Computed values

rutile TiO2 with 1 N_O and 1 H_i per 8-f.u. cell, lowest arrangement found, stress-free, space group Cm, the ideal rutile cell's axes a ≤ b, single domain at 0 K and fixed strain by DFT (LDA) (remark: the same calculation in r2SCAN+rVV10 missed its lab check; undoped rutile TiO2 comes out much too soft) => lowest principal value of the static dielectric constant κ 143, intermediate principal static dielectric constant 193, highest principal value of the static permittivity tensor 246
rutile TiO2 with 1 Mg_Ti and 1 V_O per 12-f.u. cell, lowest arrangement found, stress-free, space group Pm, the ideal rutile cell's axes a ≤ b, single domain at 0 K and fixed strain by DFT-PBEsol (remark: the same calculation in r2SCAN+rVV10 missed its lab check; a very soft mode makes the permittivity uncertain along one axis; the cell is polar, so this may be a frozen ferroelectric's response; undoped rutile TiO2 comes out much too soft) => lowest principal value of the static dielectric constant κ 116, intermediate principal static dielectric constant 121, highest principal value of the static permittivity tensor 313
rutile TiO2 with 2 Sc_Ti and 1 V_O per 8-f.u. cell, lowest arrangement found, (110) film at -2% biaxial strain, space group Imm2, the ideal rutile cell's axes a ≤ b, single domain at 0 K and fixed strain by DFT (LDA) (remark: the same calculation in r2SCAN+rVV10 missed its lab check; for one orientation of the dopants; undoped rutile TiO2 comes out much too soft) => lowest principal value of the static dielectric constant κ 17.8, intermediate principal static dielectric constant 31.4, highest principal value of the static permittivity tensor 33.4
TiO2:Ge (rutile, 3 Ge_Ti in 8 f.u.), one quasi-random cell, stress-free, space group C2/m, the ideal rutile cell's axes a ≤ b, single domain at 0 K and fixed strain by DFT (LDA) (remark: the same calculation in r2SCAN+rVV10 missed its lab check; undoped rutile TiO2 comes out much too soft) => lowest principal value of the static dielectric constant κ 42.5, intermediate principal static dielectric constant 43.5, highest principal value of the static permittivity tensor 64.4
perovskite-type BaTiO3, (111) film at 0% biaxial strain, space group Cm, pseudocubic axes a ≤ b ≤ c, single domain at 0 K and fixed strain by r2SCAN+rVV10 with PBEsol's Born charges and ε∞ (remark: this method missed its lab check; functionals give different space groups; the cell is polar, so this may be a frozen ferroelectric's response) => lowest principal value of the static dielectric constant κ 29.2, intermediate principal static dielectric constant 55.4, highest principal value of the static permittivity tensor 67.1
periodic (001) heterostructure of rutile-structured TiO2 and SnO2, 3 and 3 cation planes in turn, stress-free, space group Amm2, the ideal rutile cell's axes a ≤ b, single domain at 0 K and fixed strain by r2SCAN+rVV10 with PBEsol's Born charges and ε∞ (remark: this method missed its lab check; the cell is polar, so this may be a frozen ferroelectric's response; undoped rutile TiO2 comes out much too soft) => lowest principal value of the static dielectric constant κ 24.7, intermediate principal static dielectric constant 56.9, highest principal value of the static permittivity tensor 97.3
beryllium- and fluorine-doped TiO2 anatase (1 Be in place of titanium and 2 F in place of oxygen in 8 formula units), lowest arrangement found, stress-free, space group P1, the ideal anatase cell's axes a ≤ b, single domain at 0 K and fixed strain by DFT-PBEsol (remark: the same calculation in r2SCAN+rVV10 missed its lab check; the cell is polar, so this may be a frozen ferroelectric's response) => lowest principal value of the static dielectric constant κ 22.7, intermediate principal static dielectric constant 40.7, highest principal value of the static permittivity tensor 54.7
rutile TiO2 with 4 Al for Ti and 2 O vacancies in 8 formula units, lowest arrangement found, stress-free, space group P1, the ideal rutile cell's axes a ≤ b, single domain at 0 K and fixed strain by DFT-PBEsol (remark: the same calculation in r2SCAN+rVV10 missed its lab check; the rutile cell is probably only metastable; undoped rutile TiO2 comes out much too soft) => lowest principal value of the static dielectric constant κ 18.3, intermediate principal static dielectric constant 21.4, highest principal value of the static permittivity tensor 33.6
TiO2 in its rutile form, (111) film at -2% biaxial strain, space group C2/m, the ideal rutile cell's axes a ≤ b, single domain at 0 K and fixed strain by r2SCAN+rVV10 with PBEsol's Born charges and ε∞ (remark: this method missed its lab check; functionals disagree on whether it's polar; undoped rutile TiO2 comes out much too soft) => lowest principal value of the static dielectric constant κ 107, intermediate principal static dielectric constant 175, highest principal value of the static permittivity tensor 660
NaCl-type MgO with 4 Be substituted for Mg per 16 formula units, one quasi-random cell, (001) film clamped to the lattice of TiN, space group P1, pseudocubic axes a ≤ b, single domain at 0 K and fixed strain by DFT (LDA) (remark: the same calculation in r2SCAN+rVV10 missed its lab check; r2SCAN+rVV10 misses the rise in permittivity seen in real (Be,Mg)O films) => lowest principal value of the static dielectric constant κ 8.70, intermediate principal static dielectric constant 9.58, highest principal value of the static permittivity tensor 11.6
TiO2 in its rutile form, (111) film strained 50% of the way to the lattice of MoO2, space group C2/c, the ideal rutile cell's axes a ≤ b, single domain at 0 K and fixed strain by r2SCAN+rVV10 with PBEsol's Born charges and ε∞ (remark: this method missed its lab check; undoped rutile TiO2 comes out much too soft) => lowest principal value of the static dielectric constant κ 111, intermediate principal static dielectric constant 119, highest principal value of the static permittivity tensor 250
rutile TiO2 with 1 Ga_Ti and 1 H_i per 16-f.u. cell, lowest arrangement found, stress-free, space group P1, the ideal rutile cell's axes a ≤ b, single domain at 0 K and fixed strain by r2SCAN+rVV10 with PBEsol's Born charges and ε∞ (remark: this method missed its lab check; the rutile cell can't hold a distortion that may lower it; functionals disagree over twofold along one direction; the cell is polar, so this may be a frozen ferroelectric's response; undoped rutile TiO2 comes out much too soft) => lowest principal value of the static dielectric constant κ 132, intermediate principal static dielectric constant 160, highest principal value of the static permittivity tensor 284
(Nd, Ta) co-doped anatase TiO2 (1 Nd_Ti + 1 Ta_Ti in 8 f.u.), lowest arrangement found, stress-free, space group P1, the ideal anatase cell's axes a ≤ b, single domain at 0 K and fixed strain by r2SCAN+rVV10 with PBEsol's Born charges and ε∞ (remark: this method missed its lab check; the cell is polar, so this may be a frozen ferroelectric's response) => lowest principal value of the static dielectric constant κ 23.3, intermediate principal static dielectric constant 45.7, highest principal value of the static permittivity tensor 65.3
8-formula-unit anatase TiO2 cell containing 1 Ca_Ti and 1 oxygen vacancy (V_O), lowest arrangement found, stress-free, space group Cm, the ideal anatase cell's axes a ≤ b, single domain at 0 K and fixed strain by DFT-PBEsol (remark: the same calculation in r2SCAN+rVV10 missed its lab check; the anatase cell is probably only metastable; the cell is polar, so this may be a frozen ferroelectric's response) => lowest principal value of the static dielectric constant κ 21.4, intermediate principal static dielectric constant 36.4, highest principal value of the static permittivity tensor 78.6
perovskite CaTiO3 with 1 Ge for Ti in 8 formula units, stress-free, space group P-1, pseudocubic axes a ≤ b ≤ c, single domain at 0 K and fixed strain by r2SCAN+rVV10 with PBEsol's Born charges and ε∞ (remark: this method missed its lab check; functionals disagree over twofold along one direction; r2SCAN+rVV10 overestimates undoped CaTiO3's permittivity) => lowest principal value of the static dielectric constant κ 155, intermediate principal static dielectric constant 211, highest principal value of the static permittivity tensor 224
a (110) superlattice of rock-salt MgO and BeO, 1 and 1 cation planes in turn, stress-free, space group P21, pseudocubic axes a ≤ b, single domain at 0 K and fixed strain by DFT-PBEsol (remark: not checked against measurements; the rock-salt cell is probably only metastable; r2SCAN+rVV10 misses the rise in permittivity seen in real (Be,Mg)O films) => lowest principal value of the static dielectric constant κ 7.11, intermediate principal static dielectric constant 8.24, highest principal value of the static permittivity tensor 8.52
(Dy, Ta) co-doped rutile TiO2 with 1 Dy and 1 Ta on Ti sites in 8 formula units, lowest arrangement found, stress-free, space group Cm, the ideal rutile cell's axes a ≤ b, single domain at 0 K and fixed strain by DFT-PBEsol (remark: the same calculation in r2SCAN+rVV10 missed its lab check; a very soft mode makes the permittivity uncertain along one axis; the cell is polar, so this may be a frozen ferroelectric's response; undoped rutile TiO2 comes out much too soft) => lowest principal value of the static dielectric constant κ 82.4, intermediate principal static dielectric constant 103, highest principal value of the static permittivity tensor 397
perovskite SrTiO3, (111) film at 0% biaxial strain, space group P-1, pseudocubic axes a ≤ b ≤ c, single domain at 0 K and fixed strain by DFT (LDA) (remark: the same calculation in r2SCAN+rVV10 missed its lab check; a very soft mode makes the permittivity uncertain normal to the film; functionals disagree over twofold along one direction; functionals disagree on whether it's polar; omits the quantum motion that keeps real SrTiO3 non-polar) => lowest principal value of the static dielectric constant κ 421, intermediate principal static dielectric constant 870, highest principal value of the static permittivity tensor 1510
perovskite BaTiO3:Sn (1 Sn_Ti per 8 f.u.), stress-free, space group R3m, pseudocubic axes a ≤ b ≤ c, single domain at 0 K and fixed strain by r2SCAN+rVV10 with PBEsol's Born charges and ε∞ (remark: this method missed its lab check; the cell is polar, so this may be a frozen ferroelectric's response) => lowest principal value of the static dielectric constant κ 27.4, intermediate principal static dielectric constant 45.1, highest principal value of the static permittivity tensor 45.1
lanthanum- and fluorine-doped TiO2 anatase (2 La in place of titanium and 2 F in place of oxygen in 8 formula units), lowest arrangement found, stress-free, space group P-1, the ideal anatase cell's axes a ≤ b, single domain at 0 K and fixed strain by DFT-PBEsol (remark: the same calculation in r2SCAN+rVV10 missed its lab check; the anatase cell is partly reconstructed) => lowest principal value of the static dielectric constant κ 21.2, intermediate principal static dielectric constant 49.3, highest principal value of the static permittivity tensor 70.9
Ca2SnO4 in the Ruddlesden-Popper structure, stress-free, space group Pbca, the ideal Ruddlesden-Popper cell's axes a ≤ b, single domain at 0 K and fixed strain by DFT-PBEsol => lowest principal value of the static dielectric constant κ 12.0, intermediate principal static dielectric constant 13.6, highest principal value of the static permittivity tensor 14.4
rutile TiO2 with 1 Al for Ti and 1 F for O in 8 formula units, lowest arrangement found, (110) film at -2% biaxial strain, space group Cm, the ideal rutile cell's axes a ≤ b, single domain at 0 K and fixed strain by DFT-PBEsol (remark: the same calculation in r2SCAN+rVV10 missed its lab check; the cell is polar, so this may be a frozen ferroelectric's response; undoped rutile TiO2 comes out much too soft) => lowest principal value of the static dielectric constant κ 36.7, intermediate principal static dielectric constant 49.4, highest principal value of the static permittivity tensor 83.0
SrTiO3 (perovskite, 4 f.u. cell, 1 La in place of Sr, 1 Al in place of Ti), lowest arrangement found, (001) film at +3% biaxial strain, space group P1, pseudocubic axes a ≤ b, single domain at 0 K and fixed strain by DFT (LDA) (remark: the same calculation in r2SCAN+rVV10 missed its lab check; for one orientation of the dopants; the cell is polar, so this may be a frozen ferroelectric's response; omits the quantum motion that keeps real SrTiO3 non-polar) => lowest principal value of the static dielectric constant κ 42.6, intermediate principal static dielectric constant 86.5, highest principal value of the static permittivity tensor 120
a (110) superlattice of perovskite SrTiO3 and BaZrO3, 3 and 1 cation planes in turn, stress-free, space group Pmc21, pseudocubic axes a ≤ b, single domain at 0 K and fixed strain by DFT (LDA) (remark: the same calculation in r2SCAN+rVV10 missed its lab check; the cell is polar, so this may be a frozen ferroelectric's response; its symmetry isn't settled; omits the quantum motion that keeps real SrTiO3 non-polar) => lowest principal value of the static dielectric constant κ 40.2, intermediate principal static dielectric constant 84.4, highest principal value of the static permittivity tensor 207
(La, Mo) co-doped anatase TiO2 (2 La_Ti + 1 Mo_Ti in 8 f.u.), lowest arrangement found, stress-free, space group P1, the ideal anatase cell's axes a ≤ b, single domain at 0 K and fixed strain by DFT-PBEsol (remark: the same calculation in r2SCAN+rVV10 missed its lab check; the anatase cell is probably only metastable; the anatase cell is partly reconstructed; the cell is polar, so this may be a frozen ferroelectric's response) => lowest principal value of the static dielectric constant κ 17.1, intermediate principal static dielectric constant 30.1, highest principal value of the static permittivity tensor 45.5
Sc-substituted perovskite SrTiO3 (1 Sc_Ti + 1 H_i per 8 f.u.), lowest arrangement found, stress-free, space group P1, pseudocubic axes a ≤ b ≤ c, single domain at 0 K and fixed strain by DFT-PBEsol (remark: the same calculation in r2SCAN+rVV10 missed its lab check; a very soft mode makes the permittivity uncertain along one axis; the cell is polar, so this may be a frozen ferroelectric's response; its symmetry isn't settled; omits the quantum motion that keeps real SrTiO3 non-polar) => lowest principal value of the static dielectric constant κ 58.6, intermediate principal static dielectric constant 142, highest principal value of the static permittivity tensor 550
perovskite-type GdScO3, (001) film at -1% biaxial strain, space group P21/m, pseudocubic axes a ≤ b, single domain at 0 K and fixed strain by DFT-PBEsol (remark: not checked against measurements) => lowest principal value of the static dielectric constant κ 21.6, intermediate principal static dielectric constant 26.9, highest principal value of the static permittivity tensor 27.7
perovskite-type SrTiO3 with 1 W on the Ti sublattice and 1 vacancy on the Sr sublattice per 8 formula units, lowest arrangement found, stress-free, space group R3, pseudocubic axes a ≤ b ≤ c, single domain at 0 K and fixed strain by r2SCAN+rVV10 with PBEsol's Born charges and ε∞ (remark: this method missed its lab check; the cell is polar, so this may be a frozen ferroelectric's response; omits the quantum motion that keeps real SrTiO3 non-polar) => lowest principal value of the static dielectric constant κ 91.5, intermediate principal static dielectric constant 137, highest principal value of the static permittivity tensor 137
SrTiO3 (perovskite, 8 f.u. cell, 4 La in place of Sr, 4 Ga in place of Ti), one quasi-random cell, stress-free, space group P1, pseudocubic axes a ≤ b ≤ c, single domain at 0 K and fixed strain by DFT-PBEsol (remark: the same calculation in r2SCAN+rVV10 missed its lab check; the cell is polar, so this may be a frozen ferroelectric's response; omits the quantum motion that keeps real SrTiO3 non-polar) => lowest principal value of the static dielectric constant κ 51.1, intermediate principal static dielectric constant 67.0, highest principal value of the static permittivity tensor 77.1
perovskite-type BiAlO3, stress-free, space group R3c, pseudocubic axes a ≤ b ≤ c, single domain at 0 K and fixed strain by DFT (LDA) (remark: not checked against measurements; the cell is polar, so this may be a frozen ferroelectric's response) => lowest principal value of the static dielectric constant κ 34.9, intermediate principal static dielectric constant 64.3, highest principal value of the static permittivity tensor 64.6
perovskite-type SrHfO3, (111) film at +2% biaxial strain, space group P21/c, pseudocubic axes a ≤ b ≤ c, single domain at 0 K and fixed strain by DFT-PBEsol (remark: not checked against measurements) => lowest principal value of the static dielectric constant κ 29.3, intermediate principal static dielectric constant 35.3, highest principal value of the static permittivity tensor 38.2
NaCl-type MgO with 4 Be substituted for Mg per 16 formula units, one quasi-random cell, (111) film at -1% biaxial strain, space group P1, pseudocubic axes a ≤ b ≤ c, single domain at 0 K and fixed strain by DFT-PBEsol (remark: the same calculation in r2SCAN+rVV10 missed its lab check; for one orientation of the dopants; r2SCAN+rVV10 misses the rise in permittivity seen in real (Be,Mg)O films) => lowest principal value of the static dielectric constant κ 8.93, intermediate principal static dielectric constant 9.36, highest principal value of the static permittivity tensor 12.0